Computed values

## indium-doped 4H-SiC (P6_3mc) containing 1.3×10²¹ cm⁻³ of substitutional In_C (2.78% of that sublattice), periodic array of neutral dopants, site beside 4 Si (hexagonal), at the undoped r2SCAN lattice, site symmetry 3m, no spin-orbit coupling
HSE06 on r²SCAN geometries results
remark: not checked against measurements; another form is close in energy, and other methods may prefer it
computed mean energy of the lowest majority-spin In p level in the gap (above the valence band edge): 0.890 eV
computed bottom of the lowest majority-spin In p level in the gap (above the valence band edge): 0.890 eV
computed top of the lowest majority-spin In p level in the gap (above the valence band edge): 0.890 eV
filling of the lowest majority-spin In p level in the gap: 100 %
share on In of the lowest majority-spin In p level in the gap: 34 %

## 3C-SiC (F-43m) with In on 3.7% of the C sites (1.8×10²¹ cm⁻³), periodic array of neutral dopants, at the undoped r2SCAN lattice, no spin-orbit coupling
HSE06 on r²SCAN geometries results
remark: not checked against measurements
computed mean energy of the lowest majority-spin In p level in the gap (above the valence band edge): 0.950 eV
computed bottom of the lowest majority-spin In p level in the gap (above the valence band edge): 0.910 eV
computed top of the lowest majority-spin In p level in the gap (above the valence band edge): 0.980 eV
filling of the lowest majority-spin In p level in the gap: 100 %
share on In of the lowest majority-spin In p level in the gap: 37 %